{"formula": "CaF2", "sg": "P42/mnm", "xc": "MS-B86bl", "mean electron mass [electron masses]": 0.62}
{"formula": "ZrSiO₄", "sg": "Pmmm", "xc": "r²SCAN", "mean electron mass [electron masses]": 0.70}
{"formula": "KBrI₆", "sg": "C2/m", "xc": "HSE06", "mean electron mass [electron masses]": 0.23}
{"formula": "CBrAs", "sg": "R3m", "case": "(0001) plane strained biaxially by -0.5%", "xc": "HSE06+D3", "mean electron mass [electron masses]": 1.15}